Computed values

v2-sregTM predicts that a sheet of TaPdNiTe3 has a work function φ of 4.7 eV.

DFT (PBEsol) predicts that HgAg$_{2}$SiOTe$_{2}$Se (space group Cm) has an atomic volume of 26 Å3/atom.

EAM (force field) gives Fe5PtPd4 (space group P4/mmm) an atomic volume of 13 Å3/atom.

DFT (PBEsol) predicts that Mg2PtSn (space group P4/mmm) has a formation energy from the elements of -0.5 eV per atom.

r²SCAN+SOC predicts that the (10-10) surface of rhombohedral BaBiO3 (space group R-3) (5.3 Å film) has an electronic DOS in a window of about ±0.2 eV centered on the Fermi energy of 0.420 states/eV per atom.

optB88-vdW gives Ta4RhSn (space group I422) an electronic DOS in a window of about ±0.4 eV centered on the Fermi energy of 0.881 states/eV per atom.

HSE06 hybrid DFT gives the (100) surface of Ba2TaS2Se2 (space group I4/mmm) (9.5 Å film) a calculated electronic band gap of 0.0 eV.

GW (G0W0 from r²SCAN) gives a neutral Ga-on-Ag antisite in AgZnGaSe3 (space group Cm) (36-atom cell) a calculated largest energy gap near the Fermi level of 1.476 eV and a calculated E$_{LUMO}$ − E$_{HOMO}$ of 1.476 eV.